## reaction CH₃C(C)OH* + O* → CH₃C(C)O* + OH* on the Ru(0001) surface
rev-vdW-DF2 results
remark: not checked against measurements
reaction energy relative to isolated adsorbed species, without coadsorbate interactions: 0.53 eV

## gas-phase DEA reaction e⁻ + Si₂H₄ → SiH₂⁻ + SiH₂, parent molecule: disilene
ωB97M-V//ωB97X-D3(BJ) results
remark: not checked against measurements
thermochemical onset at 0 K: 1.36 eV

## TiAl [P4/mmm], free-standing 0.92 nm thick (111) film, indices of the four-atom cell, 4 atomic layers, 300 K, current along [1-10]
r²SCAN results
remark: not checked against measurements; magnetic here, unlike the bulk, perhaps spuriously; functionals differ widely on its moments
G_ball/W: 5.36 G₀/nm
conductance per unit cross-section in the ballistic limit: 0.449 ×10¹⁵ S/m²
per-area ballistic conductance ratio (G/A)/(G/A)_bulk: 0.534
CRTA conductivity divided by the bulk value at identical τ: 0.392
ratio of majority-spin to total ballistic conductance: 44 %

## clean Cu(111), reaction Hf(NMe2)4 → C8H23HfN4* + H* (by C-H scission; Hf(NMe2)4 = tetrakis(dimethylamido)hafnium) at a full inhibitor layer of 1-hexyne (bound by BuCCH → C6H9* + ½ H2; 6.1 per nm²), less one molecule per cell,, supercell area 1.48 nm², p_gas = 10 Pa
transition-state theory on optB88-vdW//r²SCAN+rVV10 results
remark: not checked against measurements; a surface atom is drawn up, over an unknown barrier; from a constrained structure, not a true saddle; the final products' energy is unknown; with estimated vibrations
log10 of the net rate per site in s⁻¹ at 150 °C, ignoring competing reactions: -39.1
log10 of the net rate per site in s⁻¹ at 250 °C, ignoring competing reactions: -32.7
log10 of the net rate per site in s⁻¹ at 350 °C, ignoring competing reactions: -28.3